Computed values

Calculations on NbMoSe4 in Pmma with r2SCAN+D3(BJ) yield a mean density of states in a window of roughly ±0.4 eV centred on EF of 0.519 states/eV per atom, a modulus of rigidity (Hill average) of 29.03 GPa, an E_Hill of 72.44 GPa and a Poisson's ratio νH in the Hill approximation of 0.247.
With r²SCAN, we obtain for C15 TaV2 in Fd-3m a mean density of states in a window of roughly ±0.4 eV centred on EF of 1.395 states/eV per atom.